We ran rev-vdW-DF2 on a sheet of HfTaTe4 [P2/m] (4 layers) and found that its density of states within about 0.2 eV of the Fermi level is 0.510 states/eV per atom.
We ran GGA-PBEsol on the (0001) face of rhombohedral trinickel disulphide (film 11.7 angstroms in thickness) and found that its mean distance to the nearest neighbour is 2.196 Å, its distance between the film's outermost nuclei is 10.60 Å and its shortest distance between two atoms is 2.150 Å.
We ran GGA-PBE on tetragonal TiTaO4 [I41md, tetragonal] and found that its density of states within about 0.4 eV of the Fermi level is 0.451 states/eV per atom, its spin polarisation near the Fermi level is 64.35 % and its largest spin moment on one atom is 0.534 μB.
We ran GGA-PBEsol on a neutral In-on-Ga antisite in In3GaO6 [R3] (40-atom cell, from the pure elements) and found that its formation energy is 0.82 eV.
We ran PBE0@PBE on a two-dimensional crystal of monoclinic ordered Mg0.5Zn0.5Cl2 [C2/m, monoclinic] (1-layer-thick film) and found that its computed smallest direct gap is 6.966 eV.
When v_{Mg}× in tetragonal KMgBi [P4/nmm, tetragonal] (24-atom supercell) is calculated with r²SCAN (remark: doubtful: the moment doesn't fit the electron count, so bands are partly filled on this k-mesh), the net spin moment of the cell is 0.846 μB and the largest spin moment on one atom is 0.111 μB.
We ran GGA-PBEsol on the (110) face of cubic MnPtAs [F-43m, cubic] (film 8.4 angstroms in thickness) and found that its mean distance to the nearest neighbour is 2.510 Å, its distance between the film's outermost nuclei is 6.448 Å and its shortest distance between two atoms is 2.461 Å.
We ran GGA-PBEsol on the (001) face of scheelite-type sodium rhenate(VII) (film 5.8 angstroms in thickness) and found that its surface energy is 0.18 J/m².